Simulation summary

Formula; Symmetry; Case; Method; Remark; Result
ordered Ga₀.₁₂₅Al₀.₈₇₅N; No. 8; point defect Oᵢ, atomically ordered alloy; hybrid DFT (HSE06); "a lower state may be missing; this method missed its lab check on levels"; "ZPL energy for electron capture by the +1 charge state 4.18 eV; E_rel (e⁻ capture at q = +1) 1.33 eV; ⟨ħω⟩ (e⁻ capture, initial q = +1) 80 meV; classical energy barrier to non-radiative electron capture by the defect in charge state +1 1.53 eV; emission peak energy for radiative electron capture in charge state +1 2.85 eV; full width at half maximum of the emission band at room temperature for electron capture at charge +1 0.80 eV"
InAl7N8; Cm; interstitial Co, an ordered alloy; r2SCAN with HSE06 band edges; a lower state may be missing; "ZPL energy for electron capture by the +2 charge state 2.92 eV; E_rel (e⁻ capture at q = +2) 0.82 eV; full width at half maximum of the emission band at room temperature for electron capture at charge +2 0.58 eV"
wurtzite BeO; No. 186; point defect Ta_Be; hybrid DFT (HSE06); -; "ZPL energy for electron capture by the +2 charge state 5.20 eV; E_rel (e⁻ capture at q = +2) 1.17 eV; ⟨ħω⟩ (e⁻ capture, initial q = +2) 107 meV; lower-bound estimate of the Huang–Rhys parameter S for electron trapping in charge state +2 10.9; classical energy barrier to non-radiative electron capture by the defect in charge state +2 3.45 eV; emission peak energy for radiative electron capture in charge state +2 4.03 eV"
ZnTe; No. 216; point defect Ti_Zn; hybrid DFT (HSE06); this method missed its lab check on levels; "ZPL energy for electron capture by the +1 charge state 1.68 eV; E_rel (e⁻ capture at q = +1) 0.21 eV; ⟨ħω⟩ (e⁻ capture, initial q = +1) 20 meV; lower-bound estimate of the Huang–Rhys parameter S for electron trapping in charge state +1 10.4; classical energy barrier to non-radiative electron capture by the defect in charge state +1 2.54 eV; emission peak energy for radiative electron capture in charge state +1 1.47 eV"
orthorhombic GeSe; -; point defect N_Se; DD-RSH-CAM; "not converged with the cell's size; a charge may not be stable; this method missed its lab check on levels"; "ZPL energy for electron capture by the 0 charge state 1.12 eV; E_rel (e⁻ capture at q = 0) 0.33 eV; ⟨ħω⟩ (e⁻ capture, initial q = 0) 33 meV; lower-bound estimate of the Huang–Rhys parameter S for electron trapping in charge state 0 9.9; classical energy barrier to non-radiative electron capture by the defect in charge state 0 0.48 eV; emission peak energy for radiative electron capture in charge state 0 0.79 eV"
zinc-blende Ge₀.₅Si₀.₅; -; point defect Er_Si; hybrid DFT (HSE06); "not converged with the cell's size; a charge may not be stable; not checked against measurements"; "ZPL energy for electron capture by the 0 charge state 0.71 eV; E_rel (e⁻ capture at q = 0) 0.33 eV; ⟨ħω⟩ (e⁻ capture, initial q = 0) 17 meV; lower-bound estimate of the Huang–Rhys parameter S for electron trapping in charge state 0 18.9; classical energy barrier to non-radiative electron capture by the defect in charge state 0 0.11 eV; emission peak energy for radiative electron capture in charge state 0 0.38 eV"
ordered Hf₀.₅Zr₀.₅O₂; No. 65; point defect Wᵢ; hybrid DFT (HSE06); "a lower state may be missing; a charge may not be stable; this method missed its lab check on levels"; "ZPL energy for electron capture by the +5 charge state 2.78 eV; E_rel (e⁻ capture at q = +5) 1.06 eV; ⟨ħω⟩ (e⁻ capture, initial q = +5) 80 meV; lower-bound estimate of the Huang–Rhys parameter S for electron trapping in charge state +5 13.3; classical energy barrier to non-radiative electron capture by the defect in charge state +5 0.70 eV; emission peak energy for radiative electron capture in charge state +5 1.72 eV"
alpha-Si₃N₄; No. 159; point defect Ptᵢ; DD-RSH-CAM; "a lower state may be missing; this method missed its lab check on levels"; "ZPL energy for electron capture by the +1 charge state 4.32 eV; E_rel (e⁻ capture at q = +1) 1.02 eV; ⟨ħω⟩ (e⁻ capture, initial q = +1) 70 meV; classical energy barrier to non-radiative electron capture by the defect in charge state +1 2.65 eV; emission peak energy for radiative electron capture in charge state +1 3.30 eV; full width at half maximum of the emission band at room temperature for electron capture at charge +1 0.67 eV"
diamond cubic Si; Fd-3m; Ce on Si's site; hybrid DFT (HSE06); "not converged with the cell's size; a charge may not be stable; not checked against measurements"; zero-phonon line (ZPL) for hole capture at q = 0 0.61 eV
ScAl7N8; Cm; P on Al's site, an ordered alloy, on the 2a site with 4 N neighbours at a mean 1.91 Å; DD-RSH-CAM; a charge may not be stable; "zero-phonon line (ZPL) for hole capture at q = -1 4.89 eV; E_rel (h⁺ capture at q = -1) 1.57 eV; mean phonon energy Eph for capture of a hole by the -1 charge state 54 meV; lower bound on the Huang–Rhys factor S for hole capture in charge state -1 29.3; crossing-point barrier for nonradiative multiphonon hole capture by the center in charge state -1 1.75 eV; photoluminescence peak energy for radiative recombination of a valence-band hole with the defect in charge state -1 3.32 eV"
HfO₂; No. 29; point defect P_O, substitutional site 4a, first coordination shell 3 × Hf and 1 × O, average site-to-neighbour distance 2.21 Å; r2SCAN with HSE06 band edges; "a charge may not be stable; this method missed its lab check on levels"; "zero-phonon line (ZPL) for hole capture at q = -1 3.27 eV; E_rel (h⁺ capture at q = -1) 0.93 eV; mean phonon energy Eph for capture of a hole by the -1 charge state 57 meV; lower bound on the Huang–Rhys factor S for hole capture in charge state -1 16.4; crossing-point barrier for nonradiative multiphonon hole capture by the center in charge state -1 1.48 eV; 300 K emission peak width (FWHM) for capture of a VBM hole by the -1 charge state 0.60 eV"
α-AlF3; R-3c; Si on F's site; hybrid DFT (HSE06); a charge may not be stable; "ZPL energy for electron capture by the +2 charge state 5.52 eV; E_rel (e⁻ capture at q = +2) 1.88 eV; ⟨ħω⟩ (e⁻ capture, initial q = +2) 70 meV; lower-bound estimate of the Huang–Rhys parameter S for electron trapping in charge state +2 26.8; classical energy barrier to non-radiative electron capture by the defect in charge state +2 1.77 eV; emission peak energy for radiative electron capture in charge state +2 3.65 eV"
alpha-quartz GeO₂; No. 152; point defect Fᵢ; hybrid DFT (HSE06); "a lower state may be missing; this method missed its lab check on levels"; "ZPL energy for electron capture by the 0 charge state 3.66 eV; E_rel (e⁻ capture at q = 0) 2.18 eV; emission peak energy for radiative electron capture in charge state 0 1.48 eV; full width at half maximum of the emission band at room temperature for electron capture at charge 0 0.94 eV"
ferroelectric LiNbO₃; No. 161; point defect Pᵢ; r2SCAN with HSE06 band edges + a polaron self-interaction correction; a lower state may be missing; "zero-phonon line (ZPL) for hole capture at q = +2 4.27 eV; E_rel (h⁺ capture at q = +2) 0.63 eV; mean phonon energy Eph for capture of a hole by the +2 charge state 88 meV; lower bound on the Huang–Rhys factor S for hole capture in charge state +2 7.2; crossing-point barrier for nonradiative multiphonon hole capture by the center in charge state +2 5.23 eV; 300 K emission peak width (FWHM) for capture of a VBM hole by the +2 charge state 0.58 eV"
CuAu-ordered Ga₀.₅Al₀.₅As; -; point defect Ir_Al, atomically ordered alloy; r2SCAN with HSE06 band edges; a lower state may be missing; "ZPL energy for electron capture by the +1 charge state 1.08 eV; E_rel (e⁻ capture at q = +1) 0.21 eV; ⟨ħω⟩ (e⁻ capture, initial q = +1) 22 meV; lower-bound estimate of the Huang–Rhys parameter S for electron trapping in charge state +1 9.8; classical energy barrier to non-radiative electron capture by the defect in charge state +1 0.89 eV; full width at half maximum of the emission band at room temperature for electron capture at charge +1 0.25 eV"
diamond (C); -; point defect Fe_C; r2SCAN with HSE06 band edges; this method missed its lab check on levels; "zero-phonon line (ZPL) for hole capture at q = -1 4.20 eV; E_rel (h⁺ capture at q = -1) 0.25 eV; mean phonon energy Eph for capture of a hole by the -1 charge state 88 meV; lower bound on the Huang–Rhys factor S for hole capture in charge state -1 2.9; crossing-point barrier for nonradiative multiphonon hole capture by the center in charge state -1 15.47 eV; 300 K emission peak width (FWHM) for capture of a VBM hole by the -1 charge state 0.36 eV"
GeSi3; P-4m2; Sc on Ge's site, an ordered alloy; hybrid DFT (HSE06); "a charge may not be stable; this method missed its lab check on levels"; "ZPL energy for electron capture by the 0 charge state 0.67 eV; E_rel (e⁻ capture at q = 0) 0.18 eV; ⟨ħω⟩ (e⁻ capture, initial q = 0) 27 meV; lower-bound estimate of the Huang–Rhys parameter S for electron trapping in charge state 0 6.8; classical energy barrier to non-radiative electron capture by the defect in charge state 0 0.32 eV; emission peak energy for radiative electron capture in charge state 0 0.49 eV"
MgO; No. 225; point defect Y_Mg; r2SCAN with HSE06 band edges + a polaron self-interaction correction; this method missed its lab check on levels; "zero-phonon line (ZPL) for hole capture at q = 0 6.03 eV; E_rel (h⁺ capture at q = 0) 1.18 eV; mean phonon energy Eph for capture of a hole by the 0 charge state 81 meV; lower bound on the Huang–Rhys factor S for hole capture in charge state 0 14.5; crossing-point barrier for nonradiative multiphonon hole capture by the center in charge state 0 4.98 eV; 300 K emission peak width (FWHM) for capture of a VBM hole by the 0 charge state 0.76 eV"
hexagonal CdSe; -; point defect Ru_Cd; r2SCAN+rVV10 with HSE06 band edges; -; "ZPL energy for electron capture by the +2 charge state 1.04 eV; E_rel (e⁻ capture at q = +2) 0.32 eV; ⟨ħω⟩ (e⁻ capture, initial q = +2) 20 meV; lower-bound estimate of the Huang–Rhys parameter S for electron trapping in charge state +2 16.2; classical energy barrier to non-radiative electron capture by the defect in charge state +2 0.40 eV; full width at half maximum of the emission band at room temperature for electron capture at charge +2 0.31 eV"
Cu2O; Pn-3m; Mg on Cu's site; DD-RSH-CAM; this method missed its lab check on levels; "zero-phonon line (ZPL) for hole capture at q = 0 1.66 eV; E_rel (h⁺ capture at q = 0) 0.07 eV; photoluminescence peak energy for radiative recombination of a valence-band hole with the defect in charge state 0 1.59 eV; 300 K emission peak width (FWHM) for capture of a VBM hole by the 0 charge state 0.14 eV"
2H-MoS₂; No. 194; point defect Feᵢ; hybrid DFT (HSE06); "a lower state may be missing; this method missed its lab check on levels"; "ZPL energy for electron capture by the +2 charge state 0.98 eV; E_rel (e⁻ capture at q = +2) 0.09 eV; emission peak energy for radiative electron capture in charge state +2 0.89 eV; full width at half maximum of the emission band at room temperature for electron capture at charge +2 0.17 eV"
wurtzite GaN; -; point defect Ba_Ga; hybrid DFT (HSE06); not checked against measurements; "ZPL energy for electron capture by the 0 charge state 2.20 eV; E_rel (e⁻ capture at q = 0) 0.67 eV; ⟨ħω⟩ (e⁻ capture, initial q = 0) 51 meV; lower-bound estimate of the Huang–Rhys parameter S for electron trapping in charge state 0 13.2; classical energy barrier to non-radiative electron capture by the defect in charge state 0 0.86 eV; emission peak energy for radiative electron capture in charge state 0 1.52 eV"
3C-SiC; No. 216; point defect Mn_Si; r2SCAN with HSE06 band edges; this method missed its lab check on levels; "zero-phonon line (ZPL) for hole capture at q = 0 1.54 eV; E_rel (h⁺ capture at q = 0) 0.32 eV; mean phonon energy Eph for capture of a hole by the 0 charge state 79 meV; lower bound on the Huang–Rhys factor S for hole capture in charge state 0 4.0; crossing-point barrier for nonradiative multiphonon hole capture by the center in charge state 0 1.19 eV; 300 K emission peak width (FWHM) for capture of a VBM hole by the 0 charge state 0.39 eV"
wurtzite ZnO; -; point defect Fᵢ; DD-RSH-CAM; "a lower state may be missing; this method missed its lab check on levels"; "ZPL energy for electron capture by the 0 charge state 1.86 eV; E_rel (e⁻ capture at q = 0) 1.86 eV; ⟨ħω⟩ (e⁻ capture, initial q = 0) 48 meV; lower-bound estimate of the Huang–Rhys parameter S for electron trapping in charge state 0 39.0; classical energy barrier to non-radiative electron capture by the defect in charge state 0 0.00 eV"
alpha-quartz SiO₂; -; point defect Pt_Si; r2SCAN with HSE06 band edges; -; "ZPL energy for electron capture by the 0 charge state 4.07 eV; E_rel (e⁻ capture at q = 0) 1.06 eV; ⟨ħω⟩ (e⁻ capture, initial q = 0) 89 meV; lower-bound estimate of the Huang–Rhys parameter S for electron trapping in charge state 0 11.9; classical energy barrier to non-radiative electron capture by the defect in charge state 0 2.14 eV; full width at half maximum of the emission band at room temperature for electron capture at charge 0 0.75 eV"
rhombohedral GeTe; -; point defect Al_Ge; DD-RSH-CAM; "a charge may not be stable; this method missed its lab check on levels"; "ZPL energy for electron capture by the 0 charge state 0.31 eV; E_rel (e⁻ capture at q = 0) 0.08 eV; emission peak energy for radiative electron capture in charge state 0 0.23 eV; full width at half maximum of the emission band at room temperature for electron capture at charge 0 0.15 eV"
rutile MgF₂; -; point defect Alᵢ; r2SCAN with HSE06 band edges; "a lower state may be missing; an unsure finite-size correction"; "zero-phonon line (ZPL) for hole capture at q = +1 6.25 eV; E_rel (h⁺ capture at q = +1) 2.05 eV; mean phonon energy Eph for capture of a hole by the +1 charge state 61 meV; lower bound on the Huang–Rhys factor S for hole capture in charge state +1 33.7; crossing-point barrier for nonradiative multiphonon hole capture by the center in charge state +1 2.15 eV; 300 K emission peak width (FWHM) for capture of a VBM hole by the +1 charge state 0.92 eV"
beta-Ga2O3; C2/m; W on Ga's site, on the 4i site with 6 O neighbours at a mean 2.00 Å; DD-RSH-CAM; -; "ZPL energy for electron capture by the +3 charge state 3.01 eV; E_rel (e⁻ capture at q = +3) 1.16 eV; ⟨ħω⟩ (e⁻ capture, initial q = +3) 86 meV; lower-bound estimate of the Huang–Rhys parameter S for electron trapping in charge state +3 13.6; classical energy barrier to non-radiative electron capture by the defect in charge state +3 0.73 eV; emission peak energy for radiative electron capture in charge state +3 1.85 eV"
α-Al₂O₃; No. 167; point defect Bᵢ; r2SCAN with HSE06 band edges; a lower state may be missing; "zero-phonon line (ZPL) for hole capture at q = +1 4.76 eV; E_rel (h⁺ capture at q = +1) 1.75 eV; mean phonon energy Eph for capture of a hole by the +1 charge state 112 meV; crossing-point barrier for nonradiative multiphonon hole capture by the center in charge state +1 1.30 eV; 300 K emission peak width (FWHM) for capture of a VBM hole by the +1 charge state 1.05 eV"
cubic BAs; F-43m; Cr on B's site; r2SCAN with HSE06 band edges; this method missed its lab check on levels; ZPL energy for electron capture by the +1 charge state 1.19 eV
sinoite (Si₂ON₂); -; point defect S_N; r2SCAN with HSE06 band edges; this method missed its lab check on levels; "zero-phonon line (ZPL) for hole capture at q = -1 4.19 eV; E_rel (h⁺ capture at q = -1) 2.00 eV; 300 K emission peak width (FWHM) for capture of a VBM hole by the -1 charge state 0.86 eV"
ferroelectric LiTaO₃; -; point defect Tiᵢ; DD-RSH-CAM; "a lower state may be missing; the guest may have taken a host atom's site; this method missed its lab check on levels"; "zero-phonon line (ZPL) for hole capture at q = +3 4.16 eV; E_rel (h⁺ capture at q = +3) 1.35 eV; mean phonon energy Eph for capture of a hole by the +3 charge state 76 meV; lower bound on the Huang–Rhys factor S for hole capture in charge state +3 17.8; crossing-point barrier for nonradiative multiphonon hole capture by the center in charge state +3 1.46 eV; photoluminescence peak energy for radiative recombination of a valence-band hole with the defect in charge state +3 2.81 eV"